Relaxed structures from a DFT study of interstitial H in SrTiO3 (I4/mcm)

They can include metastable forms, forms that only their symmetry keeps from distorting, and reference structures, such as a clean host or a free molecule. Many lattices were held, and may come from another functional. Learned potentials proposed many of the starting structures, and made any amorphous part.

A supercell with the defect (1 H, 42 O, 14 Sr and 14 Ti atoms, charge +1), relaxed in r2SCAN:
71
Lattice="2.7589 8.2767 3.9129 -8.2767 2.7589 3.9128 0.0001 -5.5178 7.8257" pbc="T T T"
Ti -0.045 -0.005 0.074
O 0.029 0.071 1.935
Sr -0.033 2.761 2.024
O -1.444 4.226 3.841
O -1.455 -1.286 3.859
O -4.062 1.318 3.933
O -1.298 1.46 3.912
O -4.214 4.075 3.871
O 1.314 4.069 3.862
Ti -0.033 -0.012 3.982
Ti -2.798 2.757 3.966
Ti -0.04 5.524 3.977
O 1.463 6.841 3.952
O -5.508 -0.049 5.843
Sr -2.83 0.045 5.769
O 0.012 -0.038 5.849
O -2.723 2.809 5.843
O -5.535 5.478 5.847
O 0.001 5.472 5.847
O -2.736 8.349 5.848
Sr -0.019 -2.735 5.895
Sr -5.551 2.763 5.912
Sr -0.027 2.784 5.871
Sr -2.787 5.501 5.925
Sr -0.034 8.246 5.925
O -1.475 -4.205 7.778
O -3.934 -1.223 7.822
H -1.93 -0.801 7.832
O -1.519 1.187 7.772
O -6.976 1.279 7.77
O -4.249 1.506 7.758
O 1.276 1.527 7.753
O -1.255 4.018 7.849
O -4.032 4.226 7.824
O 1.516 4.253 7.826
O -1.448 6.812 7.771
O -4.203 6.984 7.757
O -4.063 9.742 7.832
Ti -2.877 -2.86 7.889
O -1.25 -1.49 7.86
Ti -5.502 0.021 7.89
Ti 0.115 0.121 7.888
Ti -2.785 2.734 7.883
O -6.804 4.067 7.857
Ti -5.557 5.508 7.894
Ti -0.031 5.5 7.894
Ti -2.814 8.268 7.885
O -2.782 -2.81 9.757
O -5.479 0.065 9.759
O 0.053 0.087 9.755
O -2.759 2.707 9.759
Sr -5.522 2.77 9.794
Sr -0.021 2.761 9.835
Sr -2.796 5.515 9.783
O -5.478 5.583 9.761
O 0.018 5.562 9.762
Sr -5.541 8.29 9.817
Sr -5.548 -2.758 9.863
Sr -2.819 0.04 9.936
O -6.981 -1.277 11.669
O -6.81 1.491 11.735
O -1.298 1.472 11.742
O -4.248 4.037 11.685
O -1.507 4.249 11.671
Ti -5.579 -0.016 11.815
O -4.057 1.303 11.786
Ti -2.845 2.735 11.815
Ti -5.482 5.585 11.808
O -3.987 6.787 11.773
O -5.519 5.481 13.671
Sr -5.529 2.762 13.77

A supercell with the defect (1 H, 42 O, 14 Sr and 14 Ti atoms, charge +1), relaxed in HSE06:
71
Lattice="2.7589 8.2767 3.9129 -8.2767 2.7589 3.9128 0.0001 -5.5178 7.8257" pbc="T T T"
Ti -0.056 -0.005 0.082
O 0.041 0.071 1.924
Sr -0.041 2.761 2.034
O -1.424 4.215 3.829
O -1.43 -1.303 3.852
O -4.067 1.333 3.935
O -1.306 1.439 3.907
O -4.193 4.085 3.863
O 1.339 4.08 3.863
Ti -0.049 -0.004 3.993
Ti -2.82 2.76 3.971
Ti -0.055 5.523 3.989
O 1.458 6.86 3.954
O -5.508 -0.05 5.832
O 0.01 -0.039 5.838
Sr -2.842 0.053 5.774
O -2.72 2.807 5.829
O -5.532 5.475 5.838
O 0.001 5.472 5.837
O -2.73 8.347 5.84
Sr -0.025 -2.731 5.904
Sr -5.561 2.762 5.924
Sr -0.038 2.784 5.884
Sr -2.794 5.503 5.934
Sr -0.041 8.244 5.934
O 1.3 1.5 7.746
O -1.45 -4.19 7.776
O -3.949 -1.251 7.813
H -1.956 -0.795 7.833
O -1.488 1.21 7.773
O -6.948 1.292 7.772
O -4.22 1.483 7.753
O -1.266 4.039 7.845
O -4.037 4.208 7.818
O 1.505 4.231 7.814
O -1.423 6.826 7.775
O -4.178 6.968 7.751
O -4.07 9.723 7.825
Ti -2.88 -2.863 7.898
O -1.268 -1.469 7.86
Ti -5.514 0.028 7.902
Ti 0.11 0.128 7.9
Ti -2.797 2.742 7.891
O -6.808 4.081 7.856
Ti -5.569 5.511 7.905
Ti -0.041 5.503 7.907
Ti -2.827 8.268 7.895
O -2.781 -2.824 9.75
O -5.474 0.06 9.748
O 0.072 0.087 9.749
O -2.755 2.707 9.748
Sr -5.529 2.773 9.804
Sr -0.028 2.761 9.844
Sr -2.802 5.519 9.794
O -5.468 5.578 9.752
O 0.032 5.554 9.753
Sr -5.55 8.296 9.827
Sr -5.558 -2.755 9.869
Sr -2.827 0.045 9.945
O -6.956 -1.291 11.658
O -6.824 1.469 11.726
O -1.304 1.451 11.738
O -4.219 4.052 11.685
O -1.476 4.225 11.66
Ti -5.593 -0.011 11.825
O -4.065 1.319 11.778
Ti -2.855 2.742 11.823
Ti -5.49 5.595 11.816
O -4.004 6.803 11.769
O -5.52 5.481 13.659
Sr -5.534 2.764 13.781

A supercell with the defect (1 H, 42 O, 14 Sr and 14 Ti atoms, charge +1), relaxed in PBEsol:
71
Lattice="2.7589 8.2767 3.9129 -8.2767 2.7589 3.9128 0.0001 -5.5178 7.8257" pbc="T T T"
Ti -0.05 -0.012 0.079
O 0.05 0.117 1.932
Sr -0.045 2.758 2.035
O -1.453 -1.277 3.821
O -4.214 4.068 3.842
O 1.309 4.06 3.832
O -1.445 4.236 3.798
O -1.279 1.469 3.931
Ti -0.047 -0.012 3.987
O -4.048 1.313 3.965
Ti -2.814 2.76 3.97
Ti -0.052 5.523 3.982
O 1.482 6.829 3.985
O -5.5 -0.095 5.842
O 0.015 -0.078 5.845
Sr -2.833 0.049 5.78
O -2.7 2.854 5.84
O -5.538 5.437 5.844
O 0.003 5.436 5.843
O -2.716 8.396 5.846
Sr -0.035 -2.73 5.904
Sr -5.567 2.764 5.917
Sr -0.043 2.786 5.876
Sr -2.802 5.501 5.931
Sr -0.046 8.24 5.935
O -1.485 -4.222 7.745
O -1.509 1.2 7.742
O -6.971 1.265 7.74
O -4.249 1.52 7.715
O 1.276 1.537 7.708
O -1.447 6.807 7.741
O -4.205 6.995 7.716
O -3.873 -1.191 7.845
O -4.014 4.242 7.836
O 1.539 4.266 7.844
Ti -2.878 -2.877 7.892
O -1.229 -1.492 7.897
H -2.013 -0.89 7.854
Ti -5.513 0.017 7.895
Ti 0.09 0.131 7.892
Ti -2.805 2.735 7.885
O -1.238 4.019 7.879
O -6.783 4.056 7.89
Ti -5.569 5.508 7.899
Ti -0.043 5.497 7.902
Ti -2.821 8.263 7.89
O -4.046 9.752 7.853
O -2.783 -2.867 9.755
O -5.455 0.112 9.756
O 0.076 0.139 9.753
O -2.763 2.672 9.756
Sr -5.539 2.768 9.802
Sr -0.033 2.758 9.837
Sr -2.813 5.514 9.782
O -5.454 5.632 9.758
O 0.039 5.605 9.761
Sr -5.552 8.288 9.824
Sr -5.556 -2.762 9.877
Sr -2.832 0.051 9.946
O -6.985 -1.27 11.625
O -1.522 4.266 11.629
O -4.256 4.025 11.655
Ti -5.598 -0.009 11.817
O -4.043 1.293 11.822
O -6.801 1.498 11.75
O -1.283 1.485 11.754
Ti -2.855 2.739 11.821
Ti -5.492 5.581 11.814
O -3.953 6.77 11.806
O -5.517 5.438 13.668
Sr -5.543 2.761 13.772

A supercell with the defect (1 H, 42 O, 14 Sr and 14 Ti atoms, charge +1), relaxed in RPBE:
71
Lattice="2.7589 8.2767 3.9129 -8.2767 2.7589 3.9128 0.0001 -5.5178 7.8257" pbc="T T T"
Ti -0.049 -0.007 0.074
O 0.037 0.087 1.938
Sr -0.033 2.76 2.022
O -1.481 -1.258 3.847
O -1.473 4.256 3.835
O -4.034 1.292 3.94
O -1.268 1.49 3.915
O -4.245 4.046 3.871
O 1.285 4.04 3.856
Ti -0.038 -0.015 3.98
Ti -2.802 2.754 3.965
Ti -0.045 5.525 3.976
O 1.495 6.81 3.964
O -5.506 -0.063 5.848
Sr -2.825 0.039 5.773
O -2.713 2.818 5.848
Sr -0.021 -2.732 5.887
O 0.007 -0.047 5.853
Sr -5.554 2.764 5.904
Sr -0.029 2.786 5.859
O -5.539 5.467 5.851
Sr -2.787 5.499 5.917
O 0.001 5.461 5.85
Sr -0.036 8.248 5.921
O -2.729 8.365 5.852
O -4.279 1.537 7.75
O 1.239 1.569 7.743
O -4.231 7.013 7.748
O -1.513 -4.24 7.777
O -3.895 -1.186 7.83
H -1.91 -0.836 7.835
O -7.004 1.247 7.766
O -1.553 1.153 7.772
O -4 4.256 7.826
O 1.551 4.287 7.833
O -1.475 6.783 7.763
O -4.032 9.773 7.842
Ti -2.884 -2.861 7.887
O -1.215 -1.522 7.871
Ti -5.502 0.018 7.889
Ti 0.112 0.129 7.886
Ti -2.788 2.73 7.881
O -6.773 4.036 7.871
O -1.222 3.987 7.86
Ti -5.56 5.504 7.893
Ti -0.035 5.496 7.892
Ti -2.817 8.267 7.884
O -2.785 -2.817 9.76
O -5.473 0.078 9.763
O 0.056 0.101 9.759
O -2.759 2.7 9.763
Sr -5.524 2.767 9.788
Sr -0.022 2.761 9.831
Sr -2.798 5.517 9.772
O -5.47 5.597 9.766
O 0.024 5.577 9.767
Sr -5.541 8.288 9.809
Sr -5.548 -2.76 9.862
Sr -2.819 0.04 9.924
O -7.017 -1.242 11.658
O -6.775 1.529 11.742
O -1.266 1.507 11.749
O -4.289 4.002 11.683
O -1.548 4.288 11.663
Ti -5.585 -0.015 11.814
O -4.025 1.271 11.803
Ti -2.85 2.734 11.814
Ti -5.481 5.586 11.808
O -3.948 6.752 11.786
O -5.522 5.469 13.675
Sr -5.531 2.763 13.763
